single Fe adatom on the Cu(111) surface by transition-state theory on RPBE with r2SCAN+rVV10's prefactor (remark: the same calculation in r2SCAN+rVV10 missed its lab check on barriers; only a scale, as the barrier is under 3 kT) -> adatom hop rate per path along the easy diffusion direction at 25 °C 3.1e+11 s⁻¹, adatom hop rate per path along the easy diffusion direction at 100 °C 4.6e+11 s⁻¹, adatom hop rate per path along the easy diffusion direction at 250 °C 7.1e+11 s⁻¹, adatom hop rate per path along the easy diffusion direction at 400 °C 9.1e+11 s⁻¹
a single Cu adatom on Ru(0001) with a quarter monolayer of N by transition-state theory on RPBE with PBEsol's prefactor (remark: not checked against measurements; the added element's arrangement is assumed) -> adatom hop rate per path along the easy diffusion direction at 25 °C 3.9e+08 s⁻¹, adatom hop rate per path along the easy diffusion direction at 100 °C 2.2e+09 s⁻¹, adatom hop rate per path along the easy diffusion direction at 250 °C 1.5e+10 s⁻¹, adatom hop rate per path along the easy diffusion direction at 400 °C 4.6e+10 s⁻¹